Compound & Case & Method & Remark & Result \\
\hline
bare W(110) & reaction HfCl4 → HfCl3* + Cl* at a full inhibitor layer of hexafluoroacetylacetone (enol) (bound by Hhfac → C5HO2F6* + ½ H2; 2.0 per nm²), less one molecule per cell,, 1.48 nm² cell, gas at 10 Pa & transition-state theory on r²SCAN+rVV10 & not checked against measurements; with estimated vibrations & log10 of the reverse rate constant in s⁻¹ at 250 °C 10.5; log10 of forward reaction events per site per second at 250 °C, disregarding the reverse reaction 4.1 \\
bare TiN(100) slab & reaction [C4H9S]* + HfCl4 → Cl* + [C4H9S]HfCl3 at a full inhibitor layer of butanethiol (bound by BuSH → C4H9S* + ½ H2; 5.6 per nm²), less one molecule per cell,, supercell area 1.78 nm², p_gas = 10 Pa & transition-state theory on optB88-vdW//r²SCAN+rVV10 & not checked against measurements; from a constrained structure, not a true saddle; in the adsorbed product the ligand only bridges to the surface; other bonds change too; the constraint may raise the top; the products lie above the transition state; the reference layer relaxed to a lower form; with estimated vibrations & log10 of the reverse rate constant in s⁻¹ at 250 °C 8.6 \\
Mo(110) (clean surface) & reaction [C4H9S]* + InMe3 → Me* + [C4H9S]InMe2 (InMe3 = trimethylindium) at a full inhibitor layer of butanethiol (bound by BuSH → C4H9S* + ½ H2; 5.9 per nm²), supercell area 1.54 nm², p_gas = 10 Pa & transition-state theory on r²SCAN+rVV10 & not checked against measurements; from a constrained structure, not a true saddle; other bonds change too; the top may be a constrained point on the way into the layer; with estimated vibrations & log10 of the reverse rate constant in s⁻¹ at 250 °C 0.8 \\
Ru(0001) (clean surface) & reaction C2H5O* + H2 → EtOH + H* at a full inhibitor layer of ethanol (bound by EtOH → C2H5O* + ½ H2; 5.7 per nm²), supercell area 1.57 nm², p_gas = 10 Pa & transition-state theory on optB88-vdW//r²SCAN+rVV10 & r2SCAN+rVV10 missed its lab check on layers' densities and losses; a barrierless path may exist; a higher saddle may lie on the way & log10 of the reverse rate constant in s⁻¹ at 250 °C 7.1; log10 of the reactive sticking coefficient at 250 °C -4.8 \\
bare amorphous HfO2 surface & reaction Hf(NEtMe)4 → Hf(NEtMe)3* + NEtMe* (Hf(NEtMe)4 = tetrakis(ethylmethylamido)hafnium), supercell area 1.19 nm², p_gas = 10 Pa & transition-state theory on optB88-vdW//r²SCAN+rVV10 & r2SCAN+rVV10 missed its lab check on sticking probabilities; crowded by its periodic images; one patch of a glass that a learned potential made & log10 of the reverse rate constant in s⁻¹ at 250 °C 1.1; log10 of the reactive sticking coefficient at 250 °C 0.0 \\